Q: What does rev-vdW-DF2 give for CaB$_{2}$F$_{8}$ (#164) ((0001)-plane biaxial strain: -0.8%)?
A: The out-of-plane strain ε$_{⊥}$ for the (0001) orientation is 1.893 %.

Q: What does optB88-vdW give for UAg2Si2 (I4/mmm)?
A: The near-Fermi-level density of states (DOS, window half-width ≈ 0.2 eV) is 1.280 states/eV per atom, the spin polarization ratio near the Fermi energy is 73.79 % and the maximum spin magnetic moment on a single atom is 2.377 μ_B.

Task: estimate the r2SCAN result for VTiW$_{2}$O$_{8}$ (#65) (remark: not the ground state).
Answer: lattice parameter along the a axis 6.587 Å, unit-cell parameter b 6.803 Å, lattice parameter c 5.735 Å, D$_{calc}$ 7.682 g/cc and mean NN distance 1.951 Å

Task: estimate the r2SCAN+D3(BJ) result for CrTa$_{2}$S$_{6}$ (#162).
Answer: average volume per atom 19.3 Å3/atom

Q: What does PBEsol give for Zn$_{3}$MgSTe$_{3}$ (#38)?
A: The calculated band-gap energy is 0.43 eV.

Task: estimate the TASK result for FeLaC$_{2}$ (#9).
Answer: near-Fermi-level density of states (DOS, window half-width ≈ 0.2 eV) 0.523 states/eV per atom, spin polarization ratio near the Fermi energy -38.98 % and maximum spin magnetic moment on a single atom 2.059 μ_B

Q: What does AM05 give for AlFeCu$_{2}$ (#225) (remark: not the ground state)?
A: The near-Fermi-level density of states (DOS, window half-width ≈ 0.2 eV) is 1.146 states/eV per atom, the Fermi velocity averaged over the Fermi surface is 2.430 10⁵ m/s, the spin polarization ratio near the Fermi energy is -72.88 % and the maximum spin magnetic moment on a single atom is 2.500 μ_B.

Task: estimate the HSE06 result for Ga$_{4}$Cu$_{3}$PdY$_{2}$ (#115).
Answer: calculated band-gap energy 0.00 eV

Task: estimate the PBEsol result for In$_{2}$CoNi$_{2}$Pd (#65).
Answer: average volume per atom 16.6 Å3/atom

Q: What does HSE06 give for MgEu$_{2}$H$_{6}$ (#164) (remark: doubtful: it includes the strain energy of another functional's geometry)?
A: The formation enthalpy is -0.49 eV atom⁻¹.

Q: What does HSE06 give for CrRbTeO$_{6}$ (#149) (P = 5 GPa)?
A: The maximum spin magnetic moment on a single atom is 1.157 μ_B.

Q: What does optB88-vdW give for Mn$_{2}$HfP$_{2}$ (#139) (remark: doubtful: it includes the strain energy of another functional's geometry)?
A: The formation enthalpy is -0.74 eV atom⁻¹.